Simulation summary

[ωB97M-V//r2SCAN+rVV10 with a CCSD(T) cluster correction] Si(111) terminated with one H per outermost Si atom, etch step (*Si)SiF3 + HCl(g) → *SiH + SiClF3(g) (HCl breaking the last Si-Si back bond; once the site has reacted with 2 HF), 1.15 nm² cell (remark: not checked against measurements; a better way to the gas may need less; other bonds change too; the product probably lies well above its usual form): desorption energy of the product molecule = 0.27 eV
[transition-state theory on r2SCAN+rVV10] a-Si3N4 surface bearing 4.3 NH2 groups and 4.3 NH groups per nm², reaction [C5H7O2]* + RuCpEt(CO)2 → [C5H7O2]Ru(C5H5)Et(CO)* + CO (RuCpEt(CO)2 = dicarbonyl(cyclopentadienyl)(ethyl)ruthenium) at a full inhibitor layer of acetylacetone (enol) (bound by Hacac + NH2* → C5H7O2* + NH3; 3.4 per nm²), less one molecule per cell,, 1.16 nm² cell, gas at 10 Pa (remark: not checked against measurements; an unconfirmed saddle; its edge-sharing tetrahedra may be unusually reactive; one patch of a glass that a learned potential made; the separated products may be too high; the slab has a lower form; with estimated vibrations): log10 of the net rate per site in s⁻¹ at 150 °C, ignoring competing reactions = -21.7, log10 of the net rate per site in s⁻¹ at 250 °C, ignoring competing reactions = -18.1, log10 of the net rate per site in s⁻¹ at 350 °C, ignoring competing reactions = -15.6
[r2SCAN+rVV10] (Mg, Ge)-codoped w-GaN with Mg on 8.33% and Ge on 8.33% of cation sites, stress-free, one quasi-random Ga40Mg4Ge4N48 cell (remark: not checked against measurements): thickness-extensional coupling factor squared, k_t² = 1.9 %
[binary-encounter-Bethe (BEB) theory on Hartree-Fock orbitals with an ωB97M-V threshold] gaseous SiH3(iBu), name: isobutylsilane (remark: not checked against measurements): total ionisation cross section σ_ion for 100 eV electrons = 14.3 Å², total ionisation cross section σ_ion for 200 eV electrons = 11.1 Å², total ionisation cross section σ_ion for 500 eV electrons = 6.40 Å², total ionisation cross section σ_ion for 1000 eV electrons = 3.85 Å²
[r2SCAN+rVV10] polar o-phase (Pca21) ZrO2 (010) film with 6 layers of metal ions and vacuum on both sides, polar axis c, with 1 × (3 O replaced by 2 N) on each face per 27 Å² cell (remark: not checked against measurements): average nearest-neighbour bond length in cation plane 1 counted inwards from the surface (mean of upper and lower faces) = 2.051 Å, average nearest-neighbour bond length in cation plane 2 counted inwards from the surface (mean of upper and lower faces) = 2.164 Å, average nearest-neighbour bond length in cation plane 3 counted inwards from the surface (mean of upper and lower faces) = 2.150 Å
[ωB97M-V/SMD//B3LYP-D4] transition state in the aqueous oxidation of the Ge-Ge bond of GeH2(GeH3)-GeH3 (a cluster model of germanium) by HO2⁻, 3 further explicit waters, etchant at 1 mol/L, one-step oxidation; at this point: 2 Ge-O bonds form, Ge-Ge breaks, O-O breaks and H transfer (remark: probably too high, as this functional overestimates saddles with a long O-O bond): WBI(Ge–Ge_leaving) = 0.70, intrinsic atomic orbital (IAO) charge on the Ge center = 0.23 e, IAO atomic charge on the departing Ge atom = 0.40 e, Wiberg bond index of the forming Ge–O bond = 0.29
[r2SCAN-D4//ωB97X-D3(BJ)] gaseous Ni(PF3)4, name: tetrakis(trifluorophosphine)nickel (remark: not checked against measurements): EA_adiab = 0.82 eV, vertical detachment energy of the anion = 3.30 eV
[GGA-PBEsol] lone Cu adatom on the Mg-alloyed Ru(0001) surface, with Mg in 25% of top-layer sites (remark: the added element's arrangement is assumed): dTS(ad–Ru), shortest, lowest-barrier hop = 2.32 Å, height h at the TS of the most favorable hop, above the top atom of the clean surface = 1.53 Å, q_Bader at the saddle point of the easiest hop = -0.17 e, adatom local spin magnetic moment, magnitude, by Hirshfeld analysis at the saddle of the minimum-barrier hop = 0.00 μ_B
[r2SCAN+rVV10 on rev-vdW-DF2 geometries] pristine (-111) facet of monoclinic-phase HfO2, ordered monolayer of the carboxylic acid C9H18O2 (R-COOH → RCOO* + H*, R = octyl, H* on a surface anion), 2.29 molecules per nm², 1 per cell (remark: not checked against measurements): monolayer formation energy per molecule from the uncoated substrate and the vapor (negative values favorable) = -3.52 eV
[HSE06 (partly with r2SCAN force constants) + T-matrix] α-alumina [R-3c], copper substituting for aluminum, charge -2, Cu relaxed off the site (remark: not checked against measurements; the defect's scattering is probably a little low; a weak resonance can come from the cell's size): resonant frequency of phonon–defect scattering = 2.7 THz
[harmonic transition-state theory on RPBE//rev-vdW-DF2] surface reaction AlH2(CH3)* → AlH(CH3)* + H* on the Al-terminated γ-TiAl(110) surface: lg(k_fwd/s⁻¹) at 200 °C = 12.3, lg(k_fwd/s⁻¹) at 300 °C = 12.3, lg(k_fwd/s⁻¹) at 400 °C = 12.3, log10 of the reverse rate constant in s⁻¹ at 300 °C, per site at unit coverages = 8.8, log10 of the reaction probability per gas-surface collision at 300 °C = 0.0
[HSE] Pd5Sr [P6/mmm], r2SCAN structure: average carrier speed at the Fermi level = 5.72 ×10⁵ m/s
[detailed balance with unit sticking on RPBE//rev-vdW-DF2] SiF2 adspecies on the Si termination of NiSi2(111) (remark: the same calculation in rev-vdW-DF2 missed its lab check on binding energies): log₁₀ of the desorption rate coefficient in s⁻¹ at 200 °C = 6.2, log₁₀ of the desorption rate coefficient in s⁻¹ at 300 °C = 8.0, log₁₀ of the desorption rate coefficient in s⁻¹ at 400 °C = 9.2
[PBE0-D3(BJ)/SMD//B3LYP-D4 with no outer waters] aqueous conversion of [In(C3H2O4)2(H2O)2]⁻ (octahedral, singlet, ligand bound by 4 carboxyl O) to [In(C3H2O4)2(H2O)3]⁻ (octahedral, singlet, ligand bound by 3 carboxyl O), balanced by liquid water; ligand, in any protonation state: malonate (remark: not checked against measurements; a structure keeps a stray imaginary mode): standard Gibbs free energy change at 25 °C = 20.5 kJ mol⁻¹
[RPBE on rescaled r2SCAN geometries] aluminum (Al) [Fm-3m], isolated 1.15 nm thick (111) slab, 5 atomic layers, with 7.3 H atoms/nm² adsorbed in an ordered layer on the top face, 300 K, current along [1-21] (remark: not checked against measurements): Sharvin conductance per unit width = 15.5 G₀/nm, ballistic conductance per unit cross-sectional area = 1.03 ×10¹⁵ S/m², ballistic conductance per unit area normalised by its bulk value = 0.692, conductivity relative to bulk at the same constant relaxation time = 0.444, fraction of the adsorbate-free film's ballistic conductance along the same lattice direction = 0.746
[r2SCAN + dilute-defect thermodynamics] cobalt disilicide (CoSi2) [Fm-3m], silicon on the cobalt site (remark: not checked against measurements): Arrhenius formation energy at 300 °C at exact stoichiometry = 0.57 eV, effective formation energy at 300 °C with 0.2 at.% excess Co = 1.51 eV, effective formation energy at 300 °C with 0.2 at.% excess Si = 0.00 eV
[optB86b-vdW] R-type 2L-BN in a sliding-induced stacking transition from Ab Bc to Ab Ca, at -1% biaxial strain, sites lettered from the bottom, anions in capitals (remark: not checked against measurements; sensitive to the choice of valence shells): interlayer binding energy = 24.36 meV/Å^2, activation energy for interlayer sliding = 4.22 meV per unit cell, barrier height per unit area along the sliding path = 0.788 meV/Å^2, τ_max for interlayer sliding = 273 MPa
[ωB97M-V//ωB97X-D3(BJ)] gaseous HSO2, name: hydridodioxosulfur: change in cation energy upon geometry optimization from the neutral structure (cation rearranges) = -2.91 eV, E(anion, optimized) − E(anion, neutral geometry) = -0.54 eV
[r2SCAN ΔSCF] zinc-blende GaAs [F-43m], Cl on As's site, charge 0, atom: Ga with 3 As at 2.40 to 2.44 Å and 1 Cl at 2.41 Å, 2.4 Å from the defect (remark: such values missed their lab check, which had only other elements; one k-point can split like atoms by about 0.3 eV): Ga 2p core-level shift relative to the perfect crystal = 0.50 eV, initial-state Ga 2p binding-energy shift with respect to the pristine crystal = 0.40 eV, core-hole screening component of the gallium 2p XPS chemical shift vs. the defect-free crystal = 0.10 eV
[ωB97M-V/SMD//B3LYP-D4 with no outer waters] [SnCl2(OH)3(H2O)]⁻ in aqueous solution, octahedral, singlet: minimum tin–chlorine Wiberg bond index = 0.56, largest Sn–Cl Wiberg bond order = 0.61, lowest Sn–OH WBI = 0.57, largest Wiberg index between tin and any coordinated OH⁻ = 0.58, WBI for the Sn–O_water bond = 0.23
[GGA-PBEsol] wurtzite AlN with a Sc cation site fraction of 25% and every dopant column along c fully occupied, stress-free, Al36Sc12N48 cell (remark: the same calculation in r2SCAN+rVV10 missed its lab check): ordinary component of the high-frequency dielectric tensor, E ⊥ c = 5.22, ε∞ (E ∥ c) = 5.45
[ωB97M-V/SMD//B3LYP-D4 with no outer waters] aqueous [HfF6]²⁻, octahedral, singlet: highest occupied MO energy = -11.997 eV, lowest unoccupied molecular orbital (LUMO) energy (state may be diffuse) = 1.024 eV, solvation free energy (continuum model) = -810.1 kJ mol⁻¹, dipole moment in the center-of-mass frame = 0.01 D
[r2SCAN+rVV10] TaCl5 adsorbate on dimerized Si0.5Ge0.5(100), 2×1 reconstruction, every dimer atom carrying exactly one Cl, coverage 0.82 per nm², intact (remark: one random arrangement of the alloy): net QTAIM charge of the adsorbate = -0.04 e, change in vacuum level on adsorption = 0.18 eV
[r²SCAN] dinickel silicide (Ni2Si) [Pnma], platinum substituting for nickel, the 4c Ni site whose nearest neighbor is Si at 2.29 Å (remark: not checked against measurements): relative formation energy of Pt (most stable site = 0) under extreme Ni-rich conditions, at which a native defect forms at no energy cost = 0.07 eV, relative formation energy of Pt (most stable site = 0) under extreme Si-rich conditions, at which a native defect forms at no energy cost = 0.07 eV, defect formation energy relative to the lowest-energy Pt site, with chemical potentials halfway between their extremes = 0.07 eV